DFT results

- Cd6PtAg [Amm2]: PBEsol (remark: doubtful: it relaxed to a cell whose proportions differ from the given one's by over 8%) formation energy -0.12 eV/atom
- Pt3Mo [I4/mmm]: MACE-MPA-0 (machine-learned potential) volume 15.4 Å³/atom
- RuCr4 [I4/m], biaxially strained by -1% in the (001) plane: WC density of states within about 0.2 eV of the Fermi level 1.153 states/eV per atom
- B2 RhAl [Pm-3m]: r²SCAN+D3(BJ) density of states within about 0.2 eV of the Fermi level 0.250 states/eV per atom, mean Fermi velocity 6.052 10⁵ m/s
- Mg2STe [P3m1]: r2SCAN (remark: without LO-TO splitting) highest zone-center phonon frequency 369 cm-1
- ZnRbAs [P6_3/mmc]: HSE06 formation energy -0.53 eV/atom
- Pt2Ti2Sr [I4/mmm], constrained to the SrZr2Pt2 lattice: HSE12s density of states within about 0.2 eV of the Fermi level 0.635 states/eV per atom
- Pb3HgSe2Te2 [P3m1]: AM05 (remark: doubtful) hole mass (harmonic mean over directions) 0.505 m_e